First-principles data

Crystal & Case & Theory & Remark & Energy of the uncleaved crystal above the bulk monoclinic phase (space group P21/c) [meV per cation] \\
\hline
substrate-free ZrO$_2$ film 5 cation layers thick, cut parallel to the (111) plane of the cubic Fm-3m crystal & 1 HF adsorbed on each surface per 45 Å² cell & r2SCAN on r2SCAN+rVV10 geometries & not checked against measurements & 167.6 \\
substrate-free HfO$_2$ film 5 cation layers thick, cut parallel to the (111) plane of the cubic Fm-3m crystal & 1 HF adsorbed on each surface per 44 Å² cell & PBEsol on r2SCAN+rVV10 geometries & not checked against measurements & 203.4 \\